First-principles data

ScO(OH) (space group P63mc, no. 186)
functional: r2SCAN+rVV10
net spin moment: 0.00 μB/atom

Pt3Cd (space group Cmmm, no. 65)
functional: DFT-r2SCAN
net spin moment: 0.00 μB/atom

Hg2WTe2O8 (space group P-1, no. 2)
functional: DFT-HSE06
net spin moment: 0.00 μB/atom

Hg4H2ClF2 (space group P-1, no. 2)
functional: r2SCAN+rVV10
net spin moment: 0.00 μB/atom

orthorhombic NiSi (space group Pnma, no. 62)
functional: DFT-r2SCAN
net spin moment: 0.00 μB/atom

NaAgO (space group Cmme)
functional: DFT-r2SCAN
net spin moment: 0.00 μB/atom

LiTi2O3(OH)3 (space group Cm, no. 8)
functional: DFT-r2SCAN
net spin moment: 0.00 μB/atom

Y5PdTe4 (space group R-3m)
functional: DFT-r2SCAN
net spin moment: 0.00 μB/atom

ordered Cs0.5Li0.5F (space group C2/c, no. 15)
functional: DFT-r2SCAN
net spin moment: 0.00 μB/atom

PbNbS2 (space group P63/mmc, no. 194)
functional: rev-vdW-DF2
net spin moment: 0.00 μB/atom

NaAgSe (space group Cmcm, no. 63)
functional: r2SCAN+rVV10
net spin moment: 0.00 μB/atom

HgHCO3 (space group C2/m)
functional: HSE06+D3
net spin moment: 0.00 μB/atom

CaSiN2 (space group Pca21, no. 29)
functional: r2SCAN+rVV10
net spin moment: 0.00 μB/atom

Ba2WO5 (space group Pnma, no. 62)
functional: DFT-r2SCAN
net spin moment: 0.00 μB/atom

Ti2Nb7S (space group Amm2, no. 38)
functional: DFT-r2SCAN
net spin moment: 0.00 μB/atom

Li2Rh3Ge (space group R-3m, no. 166)
functional: DFT-r2SCAN
remark: the magnetic order is undecided
net spin moment: 0.00 μB/atom

MoTc3Al2B4 (space group Amm2, no. 38)
functional: DFT-r2SCAN
net spin moment: 0.00 μB/atom

K2ZrTeO6 (space group Fm-3m, no. 225)
functional: DFT-r2SCAN
net spin moment: 0.00 μB/atom

ScCuAsCl (space group P-3m1, no. 164)
functional: DFT-r2SCAN
net spin moment: 0.00 μB/atom

Rh4SnB2 (space group I4/mcm, no. 140)
functional: DFT-r2SCAN
net spin moment: 0.00 μB/atom

Ac2MgZrO6 (space group P21/m, no. 11)
functional: DFT-r2SCAN
net spin moment: 0.00 μB/atom

Nd8Ti8O19Se9 (space group C2/m, no. 12)
functional: DFT-r2SCAN
remark: 4f moments left out
net spin moment: 0.00 μB/atom

Bi2O2S (space group Pnnm)
functional: r2SCAN+D4
net spin moment: 0.00 μB/atom

CdHTeF (space group P6cc, no. 184)
functional: DFT-r2SCAN
net spin moment: 0.00 μB/atom

KAlTe2 (space group C2/c, no. 15)
functional: DFT-r2SCAN
net spin moment: 0.00 μB/atom

PbMgTeO6 (space group P312, no. 149)
functional: DFT-r2SCAN
net spin moment: 0.00 μB/atom

CsThCuAu3 (space group P3m1, no. 156)
functional: DFT-r2SCAN
net spin moment: 0.00 μB/atom

Li3CuS2 (space group P-4m2, no. 115)
functional: DFT-HSE06
net spin moment: 0.00 μB/atom

Li4NH (space group R-3m, no. 166)
functional: DFT-r2SCAN
net spin moment: 0.00 μB/atom

InZrTe2 (space group P-6m2, no. 187)
functional: DFT-r2SCAN
remark: the magnetic order is undecided
net spin moment: 0.22 μB/atom

Lu4PbC2Sb (space group P-6m2, no. 187)
functional: r2SCAN+rVV10
net spin moment: 0.00 μB/atom

LiGaH4 (space group I41/a, no. 88)
functional: r2SCAN+rVV10
net spin moment: 0.00 μB/atom